First-principles data

Formula; Space group; System; Method; ΔH_sol(Sn on Ta site) [eV]; Solution energy of Sn on the Ta site at saturation [eV]; ΔV per Sn-for-Ta substitution [Å3]
Ta; Im-3m; dilute Sn solute; r2SCAN meta-GGA; -0.32; 0.55; 2.8